formula	space group	case	method	remark	result
MgTiO3	P4mm	-	vdW-DF2	doubtful	average electron effective mass 1.18 m_e
Ag<sub>5</sub>FCl<sub>4</sub>	I4/mmm	lattice parameters set to Ag<sub>5</sub>FBr<sub>4</sub> values	WC	-	calculated minimum direct energy gap 1.222 eV
Hg<sub>2</sub>Be<sub>2</sub>SeTe<sub>3</sub>	P3m1	(10-10)-plane biaxial strain: +0.8%	DFT-PBEsol	-	energy relative to the unstrained structure 0.942 meV atom⁻¹; average in-plane stress (tensile positive) 0.735 GPa
Zr<sub>2</sub>AgNi<sub>3</sub>In<sub>2</sub>	P-4m2	+3% strain along the [001] axis, no transverse cell relaxation	DFT (LDA)	-	calculated band-gap energy 0.00 eV
Li2MgTiS4	I-4	-	PET-MAD-S 1.6 (machine-learned potential)	without LO-TO splitting	ω<sub>max</sub>(Γ) 412 cm^-1
Ge<sub>2</sub>Te<sub>3</sub>	P-31m	uniaxial [0001] strain of +1.5%	rev-vdW-DF2	-	average DOS within approximately ±0.2 eV of the Fermi level 0.444 states/eV per atom; energy relative to the unstrained structure 0.538 meV atom⁻¹; uniaxial stress (tension positive) 0.422 GPa
MgGa2S2Se2	P1	-	PET-OMat-S (machine-learned potential)	-	incompressibility 35 GPa
FeCoNi<sub>6</sub>B<sub>4</sub>	Amm2	-	DFT-PBEsol	-	mean atomic volume 8.5 Å³/atom